## bare, unpassivated (0001) surface of the α polymorph of Al2O3, surface Al atom (bonded to 3 O, and to O of the adsorbate; 0.3 Å above the adsorbate-free surface's top heavy atom) beside intact adsorbed HCOOH, at a coverage of 0.73/nm²
r2SCAN on r2SCAN+rVV10 geometries results
remark: at best metastable, as a reacted form is lower
net Bader charge of the aluminum atom in the ground state: 2.48 e
QTAIM charge of Al in the presence of the core hole, including the hole's charge: 2.98 e

## monoclinic HfO2 (space group P21/c), Ta on Hf's site, charge -1, spin 1, about C1 symmetry, nucleus: O with 3 Hf at 2.13 to 2.23 Å and 1 Ta at 2.21 Å, 2.21 Å from the atom with the most spin
r2SCAN on HSE06 geometries results
remark: in a test radical the isotropic part was over 25% off the all-electron value
¹⁷O Fermi contact term: -1.86 MHz
¹⁷O anisotropic hfi parameter (A∥ − a)/2: -2.04 MHz